DFT results

Compound & Space group & System & Functional & Remark & Result \\
\hline
In5AsSb4 & Cm & neutral Sb vacancy (site 1 of 2), 30-atom cell, from the pure elements & HSE06 & doubtful: it includes the strain energy of another functional's geometry & ΔE$_{f}$ 2.69 eV \\
ZnCd$_{5}$S$_{2}$Se$_{4}$ & P31m & - & MACE-MPA-0 (machine-learned potential) & - & formation enthalpy -0.66 eV atom⁻¹ \\
Cu$_{2}$TeSe$_{3}$ & Cc & - & r²SCAN & - & conduction-band effective mass 0.49 mₑ \\
potassium metaniobate & Amm2 & H$_{\mathrm{O}}$ center (6-fold site), 1 in 18 & HSE06 & - & theoretical maximum bandgap in the neighbourhood of the Fermi energy 2.868 eV; theoretical E$_{LUMO}$ − E$_{HOMO}$ 0.000 eV \\
Sn$_{2}$Al$_{3}$CoLa$_{3}$ & P-62m & (10-10) surface, 6.4 Å film & vdW-DF-C09 & - & vacuum work function 3.16 eV \\
PdBaGe$_{2}$ & R-3m & - & PET-OMAD-S (machine-learned potential) & - & formation enthalpy -0.66 eV atom⁻¹ \\
alpha-tungsten diphosphide & - & P$_{\mathrm{i}}$[0] center, 36-atom cell, W-rich & PBEsol & - & ΔE$_{f}$ 4.89 eV \\
In$_{7}$As$_{4}$Sb$_{3}$ & R3 & - & PET-OMat-S (machine-learned potential) & - & formation enthalpy -0.17 eV atom⁻¹ \\